Computed values

[DFT-r2SCAN] interfacial P at coincident W(001)/TiN(001), A = 0.80 nm² per solute, coincidence lattice of 8:9 surface meshes, azimuthal rotation 45°, TiN strained by -0.2% and -0.2% (remark: not checked against measurements; an idealized interface, with no sites tried inside the TiN): E_seg^FS, solute from a bulk substitutional site in W to the W fracture surface (negative = binding) = -5.02 eV